First-principles data

ordered Hf$_{0.75}$Ti$_{0.25}$N (P4/mmm, #123), V$_{\mathrm{N}}^{0}$ (next to 2 Hf and 4 Ti), periodic cell with 32 atoms; SG4; electronic DOS in a window of about ±0.4 eV centered on the Fermi energy: 0.347 states/eV per atom
RbWCl$_6$ (R-3m, #166); DFT-LDA (remark: doubtful: a missing or small moment may come from starting with too little spin, or none); electronic DOS in a window of about ±0.4 eV centered on the Fermi energy: 0.868 states/eV per atom
Co$_3$Si (P6$_3$/mmc, #194); TM; electronic DOS in a window of about ±0.4 eV centered on the Fermi energy: 1.146 states/eV per atom
ThIrSi$_3$ (I4mm, #107), V$_{\mathrm{Th}}^{0}$, periodic cell with 25 atoms; HSE06 hybrid DFT; electronic DOS in a window of about ±0.4 eV centered on the Fermi energy: 0.273 states/eV per atom
U$_2$RhC$_2$ (I4/mmm, #139); r2SCAN meta-GGA; electronic DOS in a window of about ±0.4 eV centered on the Fermi energy: 0.954 states/eV per atom; spin polarisation of the electronic states near the Fermi level: 71.98 %; largest single-site spin moment (m$_{max}$): 1.170 Bohr magnetons
Y2Cu3Si (Pmm2), In substituting for Si, 1 in 4; GAM (remark: doubtful: it relaxed to a cell whose proportions differ from the given one's by over 8%); electronic DOS in a window of about ±0.4 eV centered on the Fermi energy: 0.622 states/eV per atom
Ti$_2$In (Cmcm, #63), Mg$_{\mathrm{In}}$, site fraction 1/12; DFT-LDA; electronic DOS in a window of about ±0.4 eV centered on the Fermi energy: 1.191 states/eV per atom
Hf$_2$Sn (I4/mcm, #140); r2SCAN meta-GGA; electronic DOS in a window of about ±0.4 eV centered on the Fermi energy: 0.399 states/eV per atom